DFT results

With r2SCAN+SOC, we obtain for the (100) surface plane of PtTa8 [I4/mmm] (14.4 Å thick film) a density of states within about 0.2 eV of the Fermi energy of 0.894 states/eV per atom. With optPBE-vdW, we obtain for a thin (001)-oriented layer of Sn2CuSr (thickness ≈ 9 Å, Al substituted for the outermost Sn) a density of states within about 0.2 eV of the Fermi energy of 0.476 states/eV per atom. Calculations on the (001) surface plane of Sr2O5I [C2] (11.3 Å thick film) with vdW-DF2 yield a density of states within about 0.2 eV of the Fermi energy of 0.474 states/eV per atom. With HSE06, we obtain for the (100) surface plane of Ru4VGe3 [I4/mmm] (10.6 Å thick film) (remark: doubtful) a density of states within about 0.2 eV of the Fermi energy of 0.227 states/eV per atom. Calculations on the (110) surface plane of Ag4HfMg5 [P4/mmm] (8.9 Å thick film) with MS-PBEl yield a density of states within about 0.2 eV of the Fermi energy of 0.541 states/eV per atom. Calculations on NbTiGe [P-62m] with r2SCAN yield a density of states within about 0.2 eV of the Fermi energy of 0.680 states/eV per atom. With PBEsol, we obtain for the (11-20) surface of TaVN [P3m1] (4.5 Å film) a density of states within about 0.2 eV of the Fermi energy of 0.829 states/eV per atom. Calculations on the (100) surface of YZnSn2 [P4/nmm] (8.6 Å film) with rVV10 yield a density of states within about 0.2 eV of the Fermi energy of 0.461 states/eV per atom. Calculations on the (110) surface of V4Co5 [I4/mmm] (10.7 Å film) with PBEsol yield a density of states within about 0.2 eV of the Fermi energy of 1.260 states/eV per atom. With r2SCAN, we obtain for the (11-20) surface plane of AuSrP [P-6m2] (6.4 Å thick film) a density of states within about 0.2 eV of the Fermi energy of 0.124 states/eV per atom. With r2SCAN+rVV10, we obtain for BiSn2AgNi3 [Cm] a density of states within about 0.2 eV of the Fermi energy of 0.512 states/eV per atom. Calculations on a (101) film of FeAu4 (about 8 Å thick ({551} on the underlying cubic axes), with Cu for the outermost Au) with r2SCAN yield a density of states within about 0.2 eV of the Fermi energy of 0.477 states/eV per atom, a spin polarisation of the electronic states near the Fermi level of -32.44 % and a largest local spin magnetic moment μ_spin of 3.192 Bohr magnetons. Calculations on the (111) surface plane of Sc6Si2C [Fm-3m] (5.0 Å thick film) with r2SCAN yield a density of states within about 0.2 eV of the Fermi energy of 1.206 states/eV per atom. With r2SCAN, we obtain for the (10-10) surface of Hf3Ti3Ge2Si [P-62m] (12.1 Å film) a density of states within about 0.2 eV of the Fermi energy of 0.832 states/eV per atom. Calculations on the (100) surface of TiCuSb [I4/mmm] (11.6 Å film) with SG4 yield a density of states within about 0.2 eV of the Fermi energy of 0.638 states/eV per atom. With SOGGA, we obtain for the (0001) surface of Mo2Cr [P-3m1] (7.9 Å film) a density of states within about 0.2 eV of the Fermi energy of 0.948 states/eV per atom.